{"formula": "interstitial O in loosely packed, low-density amorphous InGaZnO4 (5.53 g/cm³)", "case": "at a site where it rests at charge 0 as a peroxide ion, with O bonded to Ga at 1.87 Å, Zn at 1.95 Å, and O bonded to Zn at 1.96 Å, Zn at 2.19 Å", "xc": "DD-PBE0", "remark": "a learned potential made the glass; not checked against measurements, and a related check on crystals missed; one site in one model; includes a lasting rearrangement of the glass", "transition level below conduction band (0/-2) [eV]": 1.50, "transition level above valence band (0/-2) [eV]": 2.22}
{"formula": "amorphous SiO2 with a surface F coverage of 4.1 nm⁻²", "case": "etch step (*O)2SiF2 + HF(g) + H2O(g) → (*O)SiF3 + *OH + H2O(g) (HF breaking the Si-O back bond, with H2O as the proton's relay), at the Si that starts bonded to F at 1.56, F at 1.58, O at 1.60 and O at 1.61 Å, whose 1.61 Å bond breaks, 1.45 nm² cell", "xc": "HSE06-D3(BJ)//r²SCAN+rVV10 with a CCSD(T) cluster correction", "remark": "not checked against measurements; one patch of a glass that a learned potential made; one site of one small amorphous model; the surface is metastable, as it has a lower form", "co-adsorption energy of both molecules before reaction (negative if bound) [eV]": -0.85, "reaction energy (from the separated reactants to the separated products) [eV]": -0.31, "reaction energy (from the separated reactants to the adsorbed products, before desorption) [eV]": -0.84, "desorption energy of the gaseous product [eV]": 0.53}
{"formula": "adsorbate-free Ru (0001) facet", "case": "surface Ru atom (bonded to 9 Ru, and to Mo of the adsorbate; 0.1 Å above the adsorbate-free surface's top heavy atom) beside the adsorbed product of the step MoF6 → MoF5* + F*, coverage 0.99 per nm²", "xc": "r²SCAN+rVV10", "remark": "the product may have lower forms", "shortest bond length Ru-Ru [Å]": 2.64, "longest bond length Ru-Ru [Å]": 2.78, "bond length Ru-Mo (to the adsorbate) [Å]": 2.22}